gaseous Ta(SH)4, name: tetrakis(sulfanyl)tantalum by G0W0@ωB97X-D3(BJ)//ωB97X-D3(BJ) (remark: not checked against measurements) => ionisation energy of occupied level 7, counted from the highest, degenerate levels grouped 11.3 eV, ionisation energy of occupied level 8, counted from the highest, degenerate levels grouped 12.0 eV, ionisation energy of occupied level 9, counted from the highest, degenerate levels grouped 14.1 eV, ionisation energy of occupied level 10, counted from the highest, degenerate levels grouped 14.4 eV, ionisation energy of occupied level 11, counted from the highest, degenerate levels grouped 14.7 eV, ionisation energy of occupied level 12, counted from the highest, degenerate levels grouped 22.1 eV
gaseous Si(NMe2), name: (dimethylamido)silicon by G0W0@ωB97X-D3(BJ)//ωB97X-D3(BJ) (remark: not checked against measurements) => ionisation energy of occupied level 7, counted from the highest, degenerate levels grouped 14.3 eV, ionisation energy of occupied level 8, counted from the highest, degenerate levels grouped 15.7 eV, ionisation energy of occupied level 9, counted from the highest, degenerate levels grouped 16.0 eV, ionisation energy of occupied level 10, counted from the highest, degenerate levels grouped 17.0 eV, ionisation energy of occupied level 11, counted from the highest, degenerate levels grouped 17.2 eV, ionisation energy of occupied level 12, counted from the highest, degenerate levels grouped 21.0 eV
gaseous MnCp(CO)(NCMe), name: (acetonitrile)(carbonyl)(cyclopentadienyl)manganese by G0W0@ωB97X-D3(BJ)//ωB97X-D3(BJ) (remark: not checked against measurements; a ground state's spin is unsure) => ionisation energy of occupied level 7, counted from the highest, degenerate levels grouped 9.1 eV, ionisation energy of occupied level 8, counted from the highest, degenerate levels grouped 12.4 eV, ionisation energy of occupied level 9, counted from the highest, degenerate levels grouped 12.6 eV, ionisation energy of occupied level 10, counted from the highest, degenerate levels grouped 13.3 eV, ionisation energy of occupied level 11, counted from the highest, degenerate levels grouped 13.4 eV, ionisation energy of occupied level 12, counted from the highest, degenerate levels grouped 13.6 eV
gaseous SiMe3(NHMe), name: trimethyl(methylamino)silane by G0W0@ωB97X-D3(BJ)//ωB97X-D3(BJ) => ionisation energy of occupied level 7, counted from the highest, degenerate levels grouped 14.7 eV, ionisation energy of occupied level 8, counted from the highest, degenerate levels grouped 15.5 eV, ionisation energy of occupied level 9, counted from the highest, degenerate levels grouped 16.9 eV
gaseous WCl5(AsH3), name: (arsine)pentachlorotungsten by G0W0@ωB97X-D3(BJ)//ωB97X-D3(BJ) (remark: not checked against measurements) => ionisation energy of occupied level 7, counted from the highest, degenerate levels grouped 12.8 eV, ionisation energy of occupied level 8, counted from the highest, degenerate levels grouped 13.1 eV, ionisation energy of occupied level 9, counted from the highest, degenerate levels grouped 13.4 eV, ionisation energy of occupied level 10, counted from the highest, degenerate levels grouped 13.7 eV, ionisation energy of occupied level 11, counted from the highest, degenerate levels grouped 13.9 eV, ionisation energy of occupied level 12, counted from the highest, degenerate levels grouped 14.3 eV
gaseous Bi(NMe2), name: (dimethylamido)bismuth by G0W0@ωB97X-D3(BJ)//ωB97X-D3(BJ) (remark: not checked against measurements; a ground state's spin is unsure) => ionisation energy of occupied level 7, counted from the highest, degenerate levels grouped 13.1 eV, ionisation energy of occupied level 8, counted from the highest, degenerate levels grouped 13.8 eV, ionisation energy of occupied level 9, counted from the highest, degenerate levels grouped 14.8 eV, ionisation energy of occupied level 10, counted from the highest, degenerate levels grouped 15.0 eV, ionisation energy of occupied level 11, counted from the highest, degenerate levels grouped 15.3 eV, ionisation energy of occupied level 12, counted from the highest, degenerate levels grouped 17.2 eV
gaseous FeOF, name: fluorooxoiron by G0W0@ωB97X-D3(BJ)//ωB97X-D3(BJ) (remark: not checked against measurements; a ground state's spin is unsure) => ionisation energy of occupied level 7, counted from the highest, degenerate levels grouped 16.4 eV, ionisation energy of occupied level 8, counted from the highest, degenerate levels grouped 16.5 eV, ionisation energy of occupied level 9, counted from the highest, degenerate levels grouped 16.7 eV, ionisation energy of occupied level 10, counted from the highest, degenerate levels grouped 27.5 eV, ionisation energy of occupied level 11, counted from the highest, degenerate levels grouped 29.3 eV, ionisation energy of occupied level 12, counted from the highest, degenerate levels grouped 35.3 eV
gaseous HfCl(OEt), name: chloro(ethoxo)hafnium by G0W0@ωB97X-D3(BJ)//ωB97X-D3(BJ) (remark: not checked against measurements; the spin-orbit correction may lower a closed shell slightly too much) => ionisation energy of occupied level 7, counted from the highest, degenerate levels grouped 15.0 eV, ionisation energy of occupied level 8, counted from the highest, degenerate levels grouped 16.6 eV, ionisation energy of occupied level 9, counted from the highest, degenerate levels grouped 20.8 eV, ionisation energy of occupied level 10, counted from the highest, degenerate levels grouped 24.1 eV, ionisation energy of occupied level 11, counted from the highest, degenerate levels grouped 24.3 eV, ionisation energy of occupied level 12, counted from the highest, degenerate levels grouped 30.7 eV
gaseous ReOCl2, name: dichlorooxorhenium by G0W0@ωB97X-D3(BJ)//ωB97X-D3(BJ) (remark: not checked against measurements) => ionisation energy of occupied level 7, counted from the highest, degenerate levels grouped 13.0 eV, ionisation energy of occupied level 8, counted from the highest, degenerate levels grouped 13.3 eV, ionisation energy of occupied level 9, counted from the highest, degenerate levels grouped 13.6 eV, ionisation energy of occupied level 10, counted from the highest, degenerate levels grouped 14.7 eV, ionisation energy of occupied level 11, counted from the highest, degenerate levels grouped 14.9 eV, ionisation energy of occupied level 12, counted from the highest, degenerate levels grouped 15.5 eV
gaseous GeF4(NCMe), name: (acetonitrile)tetrafluorogermanium by G0W0@ωB97X-D3(BJ)//ωB97X-D3(BJ) => ionisation energy of occupied level 7, counted from the highest, degenerate levels grouped 17.1 eV, ionisation energy of occupied level 8, counted from the highest, degenerate levels grouped 17.4 eV, ionisation energy of occupied level 9, counted from the highest, degenerate levels grouped 17.4 eV, ionisation energy of occupied level 10, counted from the highest, degenerate levels grouped 18.8 eV
gaseous GaMe(nBu), name: butyl(methyl)gallium by G0W0@ωB97X-D3(BJ)//ωB97X-D3(BJ) (remark: not checked against measurements) => ionisation energy of occupied level 7, counted from the highest, degenerate levels grouped 13.2 eV, ionisation energy of occupied level 8, counted from the highest, degenerate levels grouped 13.7 eV, ionisation energy of occupied level 9, counted from the highest, degenerate levels grouped 14.6 eV, ionisation energy of occupied level 10, counted from the highest, degenerate levels grouped 15.8 eV, ionisation energy of occupied level 11, counted from the highest, degenerate levels grouped 18.9 eV, ionisation energy of occupied level 12, counted from the highest, degenerate levels grouped 20.8 eV
gaseous Ir(PF3)2, name: bis(trifluorophosphine)iridium by G0W0@ωB97X-D3(BJ)//ωB97X-D3(BJ) (remark: not checked against measurements) => ionisation energy of occupied level 7, counted from the highest, degenerate levels grouped 10.5 eV, ionisation energy of occupied level 8, counted from the highest, degenerate levels grouped 10.8 eV, ionisation energy of occupied level 9, counted from the highest, degenerate levels grouped 13.8 eV, ionisation energy of occupied level 10, counted from the highest, degenerate levels grouped 14.2 eV, ionisation energy of occupied level 11, counted from the highest, degenerate levels grouped 14.2 eV, ionisation energy of occupied level 12, counted from the highest, degenerate levels grouped 14.6 eV
gaseous CrOBr3, name: tribromooxochromium by G0W0@ωB97X-D3(BJ)//ωB97X-D3(BJ) (remark: not checked against measurements) => ionisation energy of occupied level 7, counted from the highest, degenerate levels grouped 12.1 eV, ionisation energy of occupied level 8, counted from the highest, degenerate levels grouped 12.5 eV, ionisation energy of occupied level 9, counted from the highest, degenerate levels grouped 12.6 eV, ionisation energy of occupied level 10, counted from the highest, degenerate levels grouped 12.6 eV, ionisation energy of occupied level 11, counted from the highest, degenerate levels grouped 12.8 eV, ionisation energy of occupied level 12, counted from the highest, degenerate levels grouped 13.3 eV
gaseous Ir(acac)2, name: bis(acetylacetonato)iridium by G0W0@ωB97X-D3(BJ)//ωB97X-D3(BJ) (remark: not checked against measurements) => ionisation energy of occupied level 7, counted from the highest, degenerate levels grouped 8.9 eV, ionisation energy of occupied level 8, counted from the highest, degenerate levels grouped 9.5 eV, ionisation energy of occupied level 9, counted from the highest, degenerate levels grouped 10.1 eV, ionisation energy of occupied level 10, counted from the highest, degenerate levels grouped 11.0 eV, ionisation energy of occupied level 11, counted from the highest, degenerate levels grouped 12.2 eV, ionisation energy of occupied level 12, counted from the highest, degenerate levels grouped 12.4 eV
gaseous MoF3(NH2), name: amidotrifluoromolybdenum by G0W0@ωB97X-D3(BJ)//ωB97X-D3(BJ) (remark: not checked against measurements) => ionisation energy of occupied level 7, counted from the highest, degenerate levels grouped 14.8 eV, ionisation energy of occupied level 8, counted from the highest, degenerate levels grouped 15.3 eV, ionisation energy of occupied level 9, counted from the highest, degenerate levels grouped 15.8 eV, ionisation energy of occupied level 10, counted from the highest, degenerate levels grouped 15.9 eV, ionisation energy of occupied level 11, counted from the highest, degenerate levels grouped 16.2 eV, ionisation energy of occupied level 12, counted from the highest, degenerate levels grouped 17.8 eV
gaseous YF3, name: yttrium trifluoride by G0W0@ωB97X-D3(BJ)//ωB97X-D3(BJ) (remark: not checked against measurements) => ionisation energy of occupied level 7, counted from the highest, degenerate levels grouped 36.5 eV
gaseous Ru(NH3), name: ammineruthenium by G0W0@ωB97X-D3(BJ)//ωB97X-D3(BJ) (remark: not checked against measurements; a ground state's spin is unsure) => ionisation energy of occupied level 7, counted from the highest, degenerate levels grouped 17.8 eV, ionisation energy of occupied level 8, counted from the highest, degenerate levels grouped 29.0 eV
gaseous SiH2(NHMe2), name: (dimethylamine)dihydridosilicon by G0W0@ωB97X-D3(BJ)//ωB97X-D3(BJ) => ionisation energy of occupied level 7, counted from the highest, degenerate levels grouped 16.5 eV, ionisation energy of occupied level 8, counted from the highest, degenerate levels grouped 17.7 eV, ionisation energy of occupied level 9, counted from the highest, degenerate levels grouped 18.3 eV
gaseous AlEtCl, name: chloro(ethyl)aluminium by G0W0@ωB97X-D3(BJ)//ωB97X-D3(BJ) (remark: not checked against measurements) => ionisation energy of occupied level 7, counted from the highest, degenerate levels grouped 13.6 eV, ionisation energy of occupied level 8, counted from the highest, degenerate levels grouped 14.0 eV, ionisation energy of occupied level 9, counted from the highest, degenerate levels grouped 15.1 eV, ionisation energy of occupied level 10, counted from the highest, degenerate levels grouped 15.5 eV, ionisation energy of occupied level 11, counted from the highest, degenerate levels grouped 20.4 eV, ionisation energy of occupied level 12, counted from the highest, degenerate levels grouped 24.1 eV
gaseous TiClBr, name: bromochlorotitanium by G0W0@ωB97X-D3(BJ)//ωB97X-D3(BJ) (remark: not checked against measurements) => ionisation energy of occupied level 7, counted from the highest, degenerate levels grouped 13.3 eV, ionisation energy of occupied level 8, counted from the highest, degenerate levels grouped 23.4 eV, ionisation energy of occupied level 9, counted from the highest, degenerate levels grouped 24.3 eV
gaseous TaF3Cl, name: chlorotrifluorotantalum by G0W0@ωB97X-D3(BJ)//ωB97X-D3(BJ) (remark: not checked against measurements) => ionisation energy of occupied level 7, counted from the highest, degenerate levels grouped 16.1 eV, ionisation energy of occupied level 8, counted from the highest, degenerate levels grouped 16.5 eV, ionisation energy of occupied level 9, counted from the highest, degenerate levels grouped 16.9 eV, ionisation energy of occupied level 10, counted from the highest, degenerate levels grouped 17.5 eV, ionisation energy of occupied level 11, counted from the highest, degenerate levels grouped 25.3 eV, ionisation energy of occupied level 12, counted from the highest, degenerate levels grouped 36.4 eV
gaseous GeMe(OH), name: hydroxo(methyl)germanium by G0W0@ωB97X-D3(BJ)//ωB97X-D3(BJ) => ionisation energy of occupied level 7, counted from the highest, degenerate levels grouped 17.6 eV
gaseous Rh(acac)(cod), name: (acetylacetonato)(1,5-cyclooctadiene)rhodium by G0W0@ωB97X-D3(BJ)//ωB97X-D3(BJ) (remark: not checked against measurements) => ionisation energy of occupied level 7, counted from the highest, degenerate levels grouped 10.4 eV, ionisation energy of occupied level 8, counted from the highest, degenerate levels grouped 11.0 eV, ionisation energy of occupied level 9, counted from the highest, degenerate levels grouped 11.1 eV, ionisation energy of occupied level 10, counted from the highest, degenerate levels grouped 11.4 eV, ionisation energy of occupied level 11, counted from the highest, degenerate levels grouped 12.1 eV, ionisation energy of occupied level 12, counted from the highest, degenerate levels grouped 12.2 eV
gaseous CFCl2Br, name: bromodichlorofluoromethane by G0W0@ωB97X-D3(BJ)//ωB97X-D3(BJ) => ionisation energy of occupied level 7, counted from the highest, degenerate levels grouped 15.0 eV, ionisation energy of occupied level 8, counted from the highest, degenerate levels grouped 18.3 eV
gaseous Si(OMe)3(dmae), name: (2-dimethylaminoethoxy)trimethoxysilane by G0W0@ωB97X-D3(BJ)//ωB97X-D3(BJ) => ionisation energy of occupied level 7, counted from the highest, degenerate levels grouped 12.7 eV, ionisation energy of occupied level 8, counted from the highest, degenerate levels grouped 13.0 eV, ionisation energy of occupied level 9, counted from the highest, degenerate levels grouped 13.1 eV, ionisation energy of occupied level 10, counted from the highest, degenerate levels grouped 13.9 eV, ionisation energy of occupied level 11, counted from the highest, degenerate levels grouped 14.3 eV, ionisation energy of occupied level 12, counted from the highest, degenerate levels grouped 14.8 eV
gaseous BiF4, name: bismuth tetrafluoride by G0W0@ωB97X-D3(BJ)//ωB97X-D3(BJ) (remark: not checked against measurements) => ionisation energy of occupied level 7, counted from the highest, degenerate levels grouped 21.8 eV, ionisation energy of occupied level 8, counted from the highest, degenerate levels grouped 35.9 eV, ionisation energy of occupied level 9, counted from the highest, degenerate levels grouped 36.6 eV
gaseous CMe2, name: dimethylcarbon by G0W0@ωB97X-D3(BJ)//ωB97X-D3(BJ) (remark: not checked against measurements; a ground state's spin is unsure) => ionisation energy of occupied level 7, counted from the highest, degenerate levels grouped 23.0 eV, ionisation energy of occupied level 8, counted from the highest, degenerate levels grouped 25.5 eV
gaseous TiCl3(NH3), name: amminetrichlorotitanium by G0W0@ωB97X-D3(BJ)//ωB97X-D3(BJ) (remark: not checked against measurements) => ionisation energy of occupied level 7, counted from the highest, degenerate levels grouped 12.0 eV, ionisation energy of occupied level 8, counted from the highest, degenerate levels grouped 12.3 eV, ionisation energy of occupied level 9, counted from the highest, degenerate levels grouped 13.0 eV, ionisation energy of occupied level 10, counted from the highest, degenerate levels grouped 14.6 eV, ionisation energy of occupied level 11, counted from the highest, degenerate levels grouped 19.1 eV, ionisation energy of occupied level 12, counted from the highest, degenerate levels grouped 23.8 eV
gaseous GeH3(NEt2), name: (diethylamino)germane by G0W0@ωB97X-D3(BJ)//ωB97X-D3(BJ) => ionisation energy of occupied level 7, counted from the highest, degenerate levels grouped 13.2 eV, ionisation energy of occupied level 8, counted from the highest, degenerate levels grouped 13.7 eV, ionisation energy of occupied level 9, counted from the highest, degenerate levels grouped 14.4 eV, ionisation energy of occupied level 10, counted from the highest, degenerate levels grouped 15.6 eV, ionisation energy of occupied level 11, counted from the highest, degenerate levels grouped 16.0 eV, ionisation energy of occupied level 12, counted from the highest, degenerate levels grouped 17.8 eV
gaseous InO, name: indium monoxide by G0W0@ωB97X-D3(BJ)//ωB97X-D3(BJ) (remark: not checked against measurements) => ionisation energy of occupied level 7, counted from the highest, degenerate levels grouped 13.0 eV, ionisation energy of occupied level 8, counted from the highest, degenerate levels grouped 24.3 eV, ionisation energy of occupied level 9, counted from the highest, degenerate levels grouped 24.9 eV, ionisation energy of occupied level 10, counted from the highest, degenerate levels grouped 26.7 eV, ionisation energy of occupied level 11, counted from the highest, degenerate levels grouped 28.6 eV
gaseous CoCl2(NHMe2), name: dichloro(dimethylamine)cobalt by G0W0@ωB97X-D3(BJ)//ωB97X-D3(BJ) (remark: not checked against measurements) => ionisation energy of occupied level 7, counted from the highest, degenerate levels grouped 11.4 eV, ionisation energy of occupied level 8, counted from the highest, degenerate levels grouped 11.5 eV, ionisation energy of occupied level 9, counted from the highest, degenerate levels grouped 11.6 eV, ionisation energy of occupied level 10, counted from the highest, degenerate levels grouped 11.7 eV, ionisation energy of occupied level 11, counted from the highest, degenerate levels grouped 11.9 eV, ionisation energy of occupied level 12, counted from the highest, degenerate levels grouped 12.2 eV
gaseous TaEtCl3, name: trichloro(ethyl)tantalum by G0W0@ωB97X-D3(BJ)//ωB97X-D3(BJ) (remark: not checked against measurements) => ionisation energy of occupied level 7, counted from the highest, degenerate levels grouped 13.0 eV, ionisation energy of occupied level 8, counted from the highest, degenerate levels grouped 13.0 eV, ionisation energy of occupied level 9, counted from the highest, degenerate levels grouped 13.4 eV, ionisation energy of occupied level 10, counted from the highest, degenerate levels grouped 13.4 eV, ionisation energy of occupied level 11, counted from the highest, degenerate levels grouped 14.2 eV, ionisation energy of occupied level 12, counted from the highest, degenerate levels grouped 15.1 eV